Rb2MnTe2 in Ibam | WC | largest local magnetic moment (spin contribution) 4.180 μ_B
AuLuCl4 in C2/m | PBE+D3(BJ) | volume 27.1 A^3/atom
Cd2SSe in P3m1, -4.5% biaxial strain in the (0001) plane, other dimensions held | Stillinger-Weber (force field) | ΔE vs. the undeformed cell 50.00 meV atom⁻¹ | mean in-plane stress σ∥ (positive = tensile) -7.245 GPa
Sc2Ni2N3Cl3 in P-6m2 | LDA (remark: doubtful) | density of states N(E) averaged over approximately EF ± 0.2 eV 0.365 states/eV per atom | electron spin polarization in an energy window around EF 8.24 %
ZrTi2O6 in C222 | r²SCAN (remark: doubtful: it includes the strain energy of another functional's geometry) | ΔEf -3.26 eV/atom
cubic SrVO3 in Pm-3m, spins alternating (111) planes | HSE06 (remark: doubtful) | largest local magnetic moment (spin contribution) 0.538 μ_B
Mn2Co4SnSb in R-3m, on the lattice of Mn2Co4GeSb | LDA | mean nearest-neighbour (NN) spacing 2.470 angstrom | average nearest-neighbor distance at the 8-coordinate Sn site 2.495 angstrom
Zn8S2Se3Te3 in Pmm2 | PBE | density of states N(E) averaged over approximately EF ± 0.4 eV 0.177 states/eV per atom
WSSe in P-6m2 | GFN1-xTB (tight binding) | volume 17.9 A^3/atom
W7Mo in P-4m2, -3% uniaxial strain along [110] | PET-OMat-S (machine-learned potential) | ΔE vs. the undeformed cell 13.53 meV atom⁻¹ | σ (uniaxial, tension positive) -8.847 GPa
In2AlP2As in P3m1 | GFN1-xTB (tight binding) | lowest optical phonon frequency at Γ (imaginary shown as negative) 24.32 1/cm
MgZn5Te6 in Cm | PBE | calculated density 5.088 g cm⁻³ | mean nearest-neighbour (NN) spacing 2.686 angstrom | unit cell dimension a 16.37 angstrom | unit cell dimension b 4.399 angstrom | lattice constant c 10.52 angstrom | lattice angle β of the conventional cell 105.7 °